DFT results

an extra N atom in amorphous Ti35Al15N50, mean over cells, at the most stable site
functional: DFT-r2SCAN
remark: a learned potential made the glass
distance from N to the nearest host atom: 1.90 Å
coordination number of N: 5.7